When a sheet of LaYGeI2 (+0.75% equibiaxial in-plane strain) is calculated with LDA (VWN), the average electron effective mass is 0.25 m_0.